| Formula | Symmetry | System | Functional | Result | measured |
|---|---|---|---|---|---|
| RuSn$_7$Cd$_8$Cu$_{16}$Te$_{16}$S$_{16}$ | Fmm2 | - | r2SCAN+rVV10 | ρ$_{calc}$ 5.67 g/cc; energy relative to competing phases 83 meV per atom; crystal binding energy relative to isolated atoms 3.40 eV/atom | - |
| WLa$_6$O$_{12}$ | R$\bar{3}$ | no spin | r2SCAN | ρ$_{calc}$ 6.59 g/cc; crystal binding energy relative to isolated atoms 6.96 eV/atom | - |
| Cr$_7$MnSr$_{16}$Sb$_8$O$_{48}$ | I4/m | - | HSE06 | ρ$_{calc}$ 6.07 g/cc; energy relative to competing phases 3 meV per atom | - |
| α2-AlTi$_3$ | - | - | r2SCAN+rVV10 | ρ$_{calc}$ 4.31 g/cc; energy relative to competing phases -41 meV per atom; crystal binding energy relative to isolated atoms 4.92 eV/atom; density of states at the Fermi energy 0.52 per eV per atom | density = 4.2 g/cm³ |
| Hg2O(NO3) | P21/c | - | r2SCAN+D4 | ρ$_{calc}$ 7.59 g/cc; energy relative to competing phases -12 meV per atom | - |
| ZrHfC$_2$ | P4/mmm | - | r2SCAN | ρ$_{calc}$ 9.54 g/cc; energy relative to competing phases 5 meV per atom; crystal binding energy relative to isolated atoms 7.88 eV/atom; density of states at the Fermi energy 0.12 per eV per atom | - |
| SrMg4Ag | Cmcm | - | r2SCAN | ρ$_{calc}$ 3.09 g/cc; energy relative to competing phases 53 meV per atom; crystal binding energy relative to isolated atoms 2.01 eV/atom; density of states at the Fermi energy 0.61 per eV per atom | - |
| Sn$_4$Co$_8$Y$_3$ | P6$_3$mc | - | r2SCAN | ρ$_{calc}$ 7.86 g/cc; energy relative to competing phases 83 meV per atom; crystal binding energy relative to isolated atoms 4.49 eV/atom; density of states at the Fermi energy 0.56 per eV per atom | - |
| Zr$_2$MgO$_5$ | Cmcm | - | r2SCAN | ρ$_{calc}$ 4.42 g/cc; energy relative to competing phases 54 meV per atom; crystal binding energy relative to isolated atoms 6.91 eV/atom | - |
| Fe2Pd | Fd-3m | - | r2SCAN | ρ$_{calc}$ 9.25 g/cc; energy relative to competing phases 73 meV per atom; crystal binding energy relative to isolated atoms 4.49 eV/atom; density of states at the Fermi energy 0.48 per eV per atom | - |
| GeAsSe | Pnna | - | r2SCAN+D4 | ρ$_{calc}$ 4.83 g/cc; energy relative to competing phases -23 meV per atom | density = 5.03 g/cm³ (X-ray density, X-ray diffraction) |
| BiInAu$_2$ | Pm | - | r2SCAN | ρ$_{calc}$ 12.89 g/cc; energy relative to competing phases 46 meV per atom; crystal binding energy relative to isolated atoms 2.99 eV/atom; density of states at the Fermi energy 0.38 per eV per atom | - |
| Sr2Cu(BO3)2 | No. 14 | - | r2SCAN+U | ρ$_{calc}$ 4.36 g/cc; energy relative to competing phases -10 meV per atom | - |
| Ta$_2$N | P$\bar{3}$1m | - | r2SCAN+rVV10 | ρ$_{calc}$ 15.77 g/cc; energy relative to competing phases -115 meV per atom; crystal binding energy relative to isolated atoms 8.25 eV/atom; density of states at the Fermi energy 0.29 per eV per atom | Ta2N (P63/mmc): cohesive energy = 7.98 eV per atom (atomization enthalpy at 298 K, thermochemical cycle); Ta2N (hexagonal, P63/mmc): density = 15.86 g/cm³ (theoretical density) |
| Mo$_2$Ti$_2$C$_3$ | R$\bar{3}$m | - | r2SCAN | ρ$_{calc}$ 6.93 g/cc; energy relative to competing phases 23 meV per atom; crystal binding energy relative to isolated atoms 6.84 eV/atom; density of states at the Fermi energy 0.46 per eV per atom | - |
| Sn$_2$Cd$_2$SbAs$_3$ | C2 | - | r2SCAN+rVV10 | ρ$_{calc}$ 5.69 g/cc; energy relative to competing phases 11 meV per atom; crystal binding energy relative to isolated atoms 2.83 eV/atom | - |
| AlHf$_3$N | Cmcm | - | r2SCAN | ρ$_{calc}$ 11.52 g/cc; crystal binding energy relative to isolated atoms 6.55 eV/atom; density of states at the Fermi energy 0.461 per eV per atom | AlHf3N (phase not stated): density = 11.2 g/cm³ (ceramic) |
| Ni$_3$Fe$_5$ | Cmmm | - | r2SCAN | ρ$_{calc}$ 8.26 g/cc; energy relative to competing phases 37 meV per atom; crystal binding energy relative to isolated atoms 4.71 eV/atom; density of states at the Fermi energy 0.65 per eV per atom | - |
| Ga$_2$CuPdLa | P4/nmm | - | r2SCAN | ρ$_{calc}$ 7.81 g/cc; energy relative to competing phases 17 meV per atom; crystal binding energy relative to isolated atoms 4.19 eV/atom; density of states at the Fermi energy 0.66 per eV per atom | - |
| Al$_6$Pd$_5$ | P$\bar{3}$m1 | - | r2SCAN | ρ$_{calc}$ 6.97 g/cc; energy relative to competing phases 34 meV per atom; crystal binding energy relative to isolated atoms 4.66 eV/atom; density of states at the Fermi energy 0.29 per eV per atom | - |
| In$_3$CuSb$_2$Te$_2$ | C2 | - | r2SCAN+rVV10 | ρ$_{calc}$ 5.80 g/cc; energy relative to competing phases 22 meV per atom; crystal binding energy relative to isolated atoms 3.06 eV/atom | - |
| Sc$_2$MgS$_4$ thiospinel | - | - | r2SCAN+rVV10 | ρ$_{calc}$ 2.69 g/cc; energy relative to competing phases -6 meV per atom; crystal binding energy relative to isolated atoms 5.28 eV/atom | - |
| GaSmTe$_2$ | R$\bar{3}$m | - | r2SCAN | ρ$_{calc}$ 6.10 g/cc; energy relative to competing phases 96 meV per atom | - |
| Ge$_{15}$TcTe$_8$Se$_8$ | P1 | - | r2SCAN | ρ$_{calc}$ 5.75 g/cc; energy relative to competing phases 137 meV per atom; crystal binding energy relative to isolated atoms 3.25 eV/atom | - |
| ReU$_2$ | C2/m | - | r2SCAN | ρ$_{calc}$ 19.80 g/cc; energy relative to competing phases -22 meV per atom; crystal binding energy relative to isolated atoms 6.20 eV/atom; density of states at the Fermi energy 1.25 per eV per atom | - |
| NiRh3 | P63/mmc | - | OFR2 | ρ$_{calc}$ 11.74 g/cc; density of states at the Fermi energy 1.12 per eV per atom | - |
| Zr$_2$MgTe$_4$ | P$\bar{1}$ | - | r2SCAN | ρ$_{calc}$ 5.98 g/cc; energy relative to competing phases 41 meV per atom; crystal binding energy relative to isolated atoms 4.19 eV/atom; density of states at the Fermi energy 0.19 per eV per atom | - |
| Ta6Nb3Te2S3 | P21/m | - | r2SCAN | ρ$_{calc}$ 10.68 g/cc; energy relative to competing phases 13 meV per atom; crystal binding energy relative to isolated atoms 6.33 eV/atom; density of states at the Fermi energy 0.46 per eV per atom | - |
| Ti$_6$C$_2$O | P4$_2$/mnm | - | r2SCAN | ρ$_{calc}$ 4.73 g/cc; energy relative to competing phases 4 meV per atom; crystal binding energy relative to isolated atoms 6.31 eV/atom; density of states at the Fermi energy 0.50 per eV per atom | - |
| W$_3$Ta$_{13}$ | Pm$\bar{3}$m | - | r2SCAN | ρ$_{calc}$ 17.17 g/cc; energy relative to competing phases 21 meV per atom; crystal binding energy relative to isolated atoms 7.99 eV/atom; density of states at the Fermi energy 1.04 per eV per atom | - |
| Mo$_2$TaB$_2$ | P4/mbm | - | r2SCAN | ρ$_{calc}$ 11.13 g/cc; energy relative to competing phases 97 meV per atom; crystal binding energy relative to isolated atoms 6.82 eV/atom; density of states at the Fermi energy 0.48 per eV per atom | - |
| C15 Al$_2$Er | - | - | r2SCAN | ρ$_{calc}$ 6.25 g/cc; energy relative to competing phases -95 meV per atom; density of states at the Fermi energy 0.63 per eV per atom | density = 6.203 g/cm³ (X-ray density) |